First-principles data

We ran r2SCAN+rVV10 on the reaction O-H* + PCl3 → O-PCl2* + HCl on SiOCH model surface of methylated a-SiO₂ (2.8 Si-CH₃/nm², 1.4 OH/nm²) (simulation cell cross-section 1.45 nm²) (remark: one patch of a glass that a learned potential made; the slab may have a lower form) and found that its H-Cl distance at the transition state (a bond that the reaction forms) is 2.06 Å, its P-O distance at the transition state (a bond that the reaction forms) is 2.18 Å, its O-H distance at the transition state (a bond that the reaction breaks) is 0.98 Å, its P-Cl distance at the transition state (a bond that the reaction breaks) is 2.35 Å, its lower bound on the transition state's imaginary frequency is 79 cm-1 and its zero-point correction to the transition-state energy (relative to the separated reactants) is 0.01 eV.
We ran r2SCAN+rVV10 on SiHCl₃ on clean monoclinic ZrO₂(1̄11) (not dissociated, surface concentration 0.75E14 cm-2) (remark: at best metastable, as a reacted form is lower in r2SCAN+rVV10) and found that its net Bader charge on the adsorbate is 0.10 e and its vacuum level shift on adsorption is 0.54 eV.